When Mn2B3 in Cmcm (spins alternating (001) planes) is calculated with DFT (r2SCAN) (remark: doubtful: it includes the strain energy of another functional's geometry), the energy relative to the ferromagnetic start is 104.9 meV per Mn atom.